Simulation summary

1. F(ads) on the Cu (100) facet, 1.7 F atoms/nm², most stable site: rev-vdW-DF2 (remark: has an imaginary mode, so a lower structure may lie near) height of F above the clean surface's top atoms 1.53 Å, distance from F to the nearest Cu 1.97 Å, Bader charge of F -0.69 e